DFT results

We ran PBEsol + Kubo-Greenwood on Os randomly substituted for Al in Al3Os2 [I4/mmm] (10% Al-site defects, equivalent to 6.0 in every 100 lattice sites, spins initialized ferromagnetically, lattice vibrations neglected, direction-averaged) (remark: not checked against measurements; over 15% unsure, as the sampled cells differ) and found that its residual resistivity ρ_↑ of the spin channel parallel to the initial magnetic moments is 420 μΩ cm and its spin-resolved residual resistivity for spin opposite to the starting magnetization is 420 μΩ cm.

When gas-phase dissociative attachment (e + Sn(OAc)2 → OAc⁻ + Sn(OAc)) is calculated with PBE0-D3(BJ)//ωB97X-D3(BJ) (remark: not checked against measurements), the 0 K thermochemical threshold energy is 0.96 eV.

When acid hydrolysis of the Al–Sb bond in the AlSb cluster model Al(OH)2(H2O)-SbH2 by aqueous H3O⁺ (3 additional explicit water molecules, 1 M etchant, hydrolysis) is calculated with LC-ωPBE-D3(BJ)/SMD//B3LYP-D4 (remark: this method missed its lab check; includes the metal's uptake of water; the metal may hold too few waters), the G(reactant complex) − G(separated reactants) at 25 °C is -9.9 kJ/mol, the Gibbs energy of the first transition state relative to the separated reactants (Al-Sb breaks, 25 °C) is 35.1 kJ/mol, the Gibbs energy of the intermediate relative to the separated reactants (with the bond broken and no new group other than water on the metal, 25 °C) is 16.5 kJ/mol and the product-complex free energy at 25 °C, referenced to the free reactants is -71.1 kJ/mol.

We ran r2SCAN+rVV10 on Ga replacing Al at the 180° (21-30) DW in wurtzite-phase AlN (IDB* with kinks 2.5 u.c. apart, migration step = shift of the existing kinks, q = 0, A_wall = 82 Å² per defect) and found that its shortest gallium bond at the most stable domain-wall position is 1.94 Å, its Bader charge of Ga at its most stable site at the domain wall is 1.66 e, its distance from Ga to its nearest bonded neighbor in the preferred domain is 1.94 Å and its Bader atomic charge of Ga in the domain where it is most stable is 1.66 e.

We ran RPBE on the H interstitial at the (131) twin boundary of C54-type TiSi2 (solute coverage of one atom per 0.73 nm², a < b < c setting) (remark: not checked against measurements) and found that its segregation energy for the energetically preferred site, interstitial solute in bulk TiSi2 as reference (negative = stable segregation) is -0.27 eV.

We ran transition-state theory on optB88-vdW//r2SCAN+rVV10 on the reaction Mo(CO)6 → MoC6O6(CH3)* (in which the surface's Si-C bond parts, with what it took from the surface in brackets) on noncrystalline SiO2 with a surface Si-CH3 concentration of 4.1 per nm² (1.45 nm² supercell, gas pressure 10 Pa) (remark: r2SCAN+rVV10 missed its lab check on sticking probabilities; may include the release of crowding strain; one patch of a glass that a learned potential made; the slab may have a lower form; with estimated vibrations) and found that its log₁₀ of the net reaction rate per surface site (s⁻¹) at 150 °C, side reactions ignored is -33.5, its log₁₀ of the net reaction rate per surface site (s⁻¹) at 250 °C, side reactions ignored is -26.9, its log₁₀ of the net reaction rate per surface site (s⁻¹) at 350 °C, side reactions ignored is -22.4 and its log₁₀ of the net reaction rate per surface site (s⁻¹) at 450 °C, side reactions ignored is -19.2.

When an O atom (bonded to 2 In, 1 Ga and 1 Zn at 1.87 to 2.48 Å) in In-Ga-Zn oxide (amorphous, 1:2:1 metal atomic ratio) (pristine, quenched model 1) is calculated with r2SCAN (remark: such values missed their lab check; a learned potential made the glass), the ¹⁷O quadrupolar coupling constant C_Q is 3.35 MHz and the EFG asymmetry parameter η is 0.53.

When an O atom (bonded to 3 Al at 1.74 to 1.84 Å; 2.8 Å from the defect's centre; 5.1 Å into the amorphous Al2O3 from the interface at the Ga face (0001) of Al0.25Ga0.75N) at an O vacancy (charge 0; 3.2 Å into the amorphous Al2O3 from the interface at the N face (000-1) of Al0.25Ga0.75N) in a stack of Al2O3 on (0001)-oriented Al0.25Ga0.75N is calculated with PBEsol ΔSCF on HSE06 geometries (remark: atoms' shifts narrowly missed their lab check; one small model of the interface; the glass has partly ordered), the O 1s binding energy shift relative to the average inside the defect-free amorphous Al2O3 is 0.13 eV, the initial-state part of ΔEB(O 1s) w.r.t. the mean EB of interior sites in amorphous Al2O3 with the defect absent is 0.21 eV and the final-state shift ΔEFS(O 1s) vs. the mean line inside a-Al2O3 without the defect is -0.08 eV.

When N on Se's site beside N on Se's site in the same plane in free-standing monolayer 2H-WSe2 is calculated with HSE06 (remark: such values missed their lab check), the (0/-1) level relative to the valence band maximum is 0.97 eV, the (0/-1) level's depth below the conduction band minimum is 1.10 eV, the ε(0/-1) − E_vac is -4.50 eV, the (-1/-2) level relative to the valence band maximum is 1.91 eV, the (-1/-2) level's depth below the conduction band minimum is 0.17 eV and the ε(-1/-2) − E_vac is -3.57 eV.

We ran CCSD(T)//PBE0-D3(BJ) on the gas-phase reaction MnCp(CO)3 → MnCp(CO)2 + CO (remark: a ground state's spin is unsure) and found that its bond dissociation enthalpy (BDE) at 298 K is 227.0 kJ/mol.

We ran RPBE//rev-vdW-DF2 on the reaction WBr* + H* → W* + HBr* on Si-terminated tetragonal WSi2(112) (remark: this method puts whole depositions too far uphill) and found that its reaction energy relative to isolated adsorbed species, without coadsorbate interactions is 2.91 eV.

When a Hf atom (bonded to 7 O at 2.06 to 2.34 Å and 1 N at 2.75 Å; bonded to the added N; 3.4 Å into the amorphous HfO2 from the electrode's outer plane) at N on O's site (2.1 Å into the amorphous HfO2 from the electrode's outer plane) in a stack of amorphous HfO2 layer between (001)-oriented TiN electrodes with an additional 5.2 oxygen atoms per square nanometre is calculated with PBEsol ΔSCF on r2SCAN geometries (remark: atoms' shifts narrowly missed their lab check; one small model of the interface; the stack has a lower, rebuilt form; the shift's zero is unsure by a few tenths of an eV; the frozen core made Hf's shifts 21% too large in test molecules), the Hf 4f core-level shift relative to the mean binding energy 3 to 5.5 Å from the metal in defect-free amorphous HfO2 is 0.51 eV, the Hf 4f binding-energy shift excluding final-state screening, referenced to the average 3 to 5.5 Å from the metal in amorphous HfO2 without the defect is 0.69 eV and the screening part of the Hf 4f XPS chemical shift, measured from the mean line position 3–5.5 Å away from the metal in amorphous HfO2 with the defect absent is -0.18 eV.

We ran ωB97M-V/SMD//B3LYP-D4 on neutral Si–N hydrolysis of SiF3-N(SiH3)2 (Si3N4 cluster model) in water (associative mechanism, in pure water, 3 extra water molecules treated explicitly) (remark: this method missed its lab check) and found that its G(reactant complex) − G(separated reactants) at 25 °C is 25.2 kJ/mol, its ΔG for forming the first intermediate, an adduct, from the separate reactants at 25 °C is 5.2 kJ/mol, its free energy of the hydrogen-transfer transition state TS2 with respect to the isolated reactants at 25 °C is 31.1 kJ/mol, its Gibbs free energy change from the separated reactants to the second intermediate, an adduct, at 25 °C is -0.6 kJ/mol, its Gibbs free energy of TS3 (Si-N bond cleavage) relative to the separated reactants at 25 °C is 9.9 kJ/mol and its product-complex free energy at 25 °C, referenced to the free reactants is -22.0 kJ/mol.

We ran r2SCAN on wurtzite GaN doped with 50% In on the cation sites (σ = 0, monodomain, single SQS configuration, Ga24In24N48) (remark: not checked against measurements) and found that its piezoelectric coefficient e33 is 1.01 C m⁻², its piezoelectric coefficient e31 is -0.50 C m⁻², its piezoelectric coefficient e15 is -0.35 C m⁻² and its effective piezoelectric stress coefficient e31,f of a clamped film is -0.83 C m⁻².

When gaseous TaF5(SMe2) (name: (dimethyl sulfide)pentafluorotantalum) is calculated with ωB97M-V//ωB97X-D3(BJ), the S 3p character of the orbital vacated on vertical ionization is 74 %, the H 1s character of the orbital vacated on vertical ionization is 10 %, the F 2p character of the orbital vacated on vertical ionization is 6 % and the RMS radius of the vertically ionized orbital is 1.7 Å.

When a single Mo adatom on V(110) is calculated with r2SCAN+rVV10 (remark: this method missed its lab check on barriers; the slab's magnetism may be an artefact), the adatom migration barrier for hopping in the most favorable direction is 0.310 eV.

When an In–Al defect pair (In_Si–Al_Si) in c-Si (charge -1, spin 1/2, about C3v symmetry, nucleus: In with 3 Si at 2.52 Å and 1 Al at 2.71 Å, part of the defect, 2.71 Å from the atom with the most spin) is calculated with PBEsol on HSE06 geometries (remark: the isotropic part lacks core polarization), the isotropic part of the ¹¹⁵In hyperfine interaction is 73.7 MHz and the axial hyperfine parameter b for indium-115 (with A∥ = a + 2b) is 119 MHz.

We ran LAK with a full core hole on r2SCAN geometries on an O atom (of a hydroxyl; neighbours Zn at 2.06 Å (which has 5 O), Ga at 2.08 Å (5 O), In at 2.12 Å (6 O); H at 0.997 Å; 1.0 Å from the defect) at interstitial H (charge +1; as a hydroxyl; nearest metals Zn at 2.5 Å, Ga at 2.5 Å, In at 2.6 Å, Ga at 2.7 Å and In at 2.8 Å) in amorphous In-Ga-Zn oxide (In:Ga:Zn = 2:1:1) (1 eV broadening, energy scale calibrated to ZnO's measured peak) (remark: such values missed their lab check; a learned potential made the glass) and found that its O K-edge absorption threshold (taken at a cross-section of 0.25 Mb) is 534.25 eV, its normalized first moment of the O K-edge XAS spectrum over 528–548 eV is 539.61 eV, its oxygen K-edge absorption peak energy (1st of 2 peaks) is 537.5 eV and its energy of the 2nd of 2 maxima in the oxygen K-edge X-ray absorption spectrum is 540.2 eV.

We ran scalar-relativistic Hartree-Fock on an isolated pair of neutral Kr and Xe atoms (lowest electronic state found, head-on collision, by centre-of-mass energy) (remark: the same calculation in r2SCAN missed its lab check on noble gases' repulsion below 80 eV) and found that its minimum approach distance at an energy of 1000 eV is 0.699 Å and its minimum approach distance at an energy of 3000 eV is 0.4883 Å.

When SiF3CH3* → CH3* + SiF3* on Si-terminated Mo3Si(110) is calculated with rev-vdW-DF2 (remark: not checked against measurements), the reaction energy relative to isolated adsorbed species, without coadsorbate interactions is -0.25 eV.

When the aqueous oxidation of the Ge-H bond of Ge(SiH3)2F-H (a cluster model of SiGe) by peracetic acid (3 further explicit waters, etchant at 1 mol/L, multistep oxidation) is calculated with PBE0-D3(BJ)/SMD//B3LYP-D4 (remark: this method missed its lab check; no saddle was found, so a constrained structure stands in for it), the Gibbs free energy of the first transition state (Ge-O bond formation) relative to the separated reactants at 25 °C is 28.0 kJ/mol.

We ran r2SCAN+rVV10 on a surface Ru atom (bonded to 9 Ru, and to C of the adsorbate; 1.2 Å below the adsorbate-free surface's top heavy atom) beside the adsorbed product of the step Pt(MeCp)Me3 → C9H15Pt* + H* (Pt(MeCp)Me3 dissociates at a C-H bond of the ring's methyl) on Ru(0001)-(2×2) with 0.25 ML of O in hcp sites (coverage = 0.99/nm2) (remark: the product may have lower forms) and found that its minimum Ru–Ru bond length is 2.59 Å, its longest Ru–Ru bond is 2.72 Å and its distance from surface Ru to the bonded C atom of the adsorbate is 2.50 Å.

When a vacancy–Mg defect pair (V_Zn–Mg_Zn) in wurtzite ZnO (charge +1, spin 3/2, about Cs symmetry, nucleus: O with 3 Zn at 2.01 to 2.02 Å, 3.63 Å from the atom with the most spin) is calculated with HSE06, the ¹⁷O Fermi contact term is -17.8 MHz, the ¹⁷O anisotropic hfi parameter (A∥ − a)/2 is -41.1 MHz, the ¹⁷O CQ is -13.1 MHz, the EFG asymmetry parameter η is 0.00, the atomic spin population (Voronoi partitioning) is 0.842 electrons and the local s-channel spin population (PAW-sphere projection) is 0.013 electrons.

We ran transition-state theory on r2SCAN+rVV10 on the reaction [C4H9S]* + Ru(tmm)(CO)3 → [C4H9S]Ru(tmm)(CO)2* + CO (Ru(tmm)(CO)3 = tricarbonyl(trimethylenemethane)ruthenium) at a full inhibitor layer of butanethiol (bound by BuSH → C4H9S* + ½ H2; 6.1 per nm²), less one molecule per cell, on bare Cu(111) slab (1.48 nm² supercell, gas pressure 10 Pa) (remark: not checked against measurements; a higher saddle may lie on the way; from a constrained structure, not a true saddle; with estimated vibrations) and found that its log₁₀ of the net reaction rate per surface site (s⁻¹) at 150 °C, side reactions ignored is -28.7, its log₁₀ of the net reaction rate per surface site (s⁻¹) at 250 °C, side reactions ignored is -23.3 and its log₁₀ of the net reaction rate per surface site (s⁻¹) at 350 °C, side reactions ignored is -19.7.

We ran scalar-relativistic r2SCAN on the carbon–scandium neutral-atom pair in isolation (for the lowest-energy unrestricted determinant found) and found that its net number of unpaired spins at a separation of 1.5 Å is 1.

When the gas-phase dissociation MoO(Me-amd)⁺ → MoO⁺ + Me-amd (Me-amd: N,N'-dimethylacetamidinato) is calculated with ωB97M-V//ωB97X-D3(BJ) (remark: not checked against measurements; a ground state's spin is unsure), the ΔE_diss(0 K) is 5.90 eV.

When Si-doped t-Hf0.5Zr0.5O2 (P42/nmc, 6.25% Si on cation sites) (+1% biaxial strain relative to the polar phase's (001) plane, lowest-energy orientation for this phase, one Hf15Zr15Si2O64 SQS cell) is calculated with r2SCAN+rVV10 (remark: the tetragonal cell is distorted, and is tetragonal only on average), the average Bader charge of Si is 3.31 e, the average Bader charge of Hf is 2.73 e, the average Bader charge of Zr is 2.69 e and the average Bader charge of O is -1.37 e.

We ran r2SCAN on off-center O_Si in LuSi [Cmcm] (remark: not checked against measurements) and found that its relative formation energy of O (most stable site = 0) under extreme Lu-rich conditions, at which a native defect forms at no energy cost is 0.00 eV, its relative formation energy of O (most stable site = 0) under extreme Si-rich conditions, at which a native defect forms at no energy cost is 2.50 eV and its E_f − E_f,min for O sites at mid-range chemical potentials is 0.72 eV.

When CN adlayer on the Al-terminated Al3Ta (110) facet (slab area 1.4 × 10⁻¹⁴ cm² per cell) is calculated with rev-vdW-DF2 (remark: not checked against measurements), the adlayer formation energy per adsorbate at 0.7 nm⁻², from CH4(g), NH3(g) and H2(g) is 2.27 eV.

We ran r2SCAN on a Ga atom (bonded to 5 O; 3.67 Å from the defect) at an O vacancy (charge 0; the missing O was bonded to 2 Ga and 1 Zn; nearest metals Ga at 1.6 Å, Zn at 1.6 Å, Ga at 1.7 Å, Zn at 3.1 Å and In at 3.3 Å) in amorphous InGaZnO4 (remark: such values missed their lab check; a learned potential made the glass) and found that its nuclear quadrupole coupling constant C_Q of ⁷¹Ga is 22.9 MHz and its EFG asymmetry parameter η is 0.42.

When the reaction Ta(CO)3* → Ta(CO)2* + CO* on Si-terminated TaSi2(10-12) is calculated with optB88-vdW//rev-vdW-DF2 (remark: the same calculation in rev-vdW-DF2 missed its lab check), the reaction barrier measured from the adsorbed reactant is 0.41 eV.

We ran HSE06 on Al on Si's site in a stack of amorphous SiO2 between Ru(0001) electrodes with 1.1 more O per nm² (8.4 Å from the electrode's outer plane at interface 1, in the amorphous SiO2, at a site bonded to 4 O, 10.5×10¹³ per cm²) (remark: one site in one model; a lone defect's would differ; includes a false magnetism of the electrode; far spins add noise; a hybrid's energy for a metal is a doubtful reference; not checked against measurements) and found that its formation energy at the electrode's Fermi level (against fcc Al and Si) is 0.89 eV.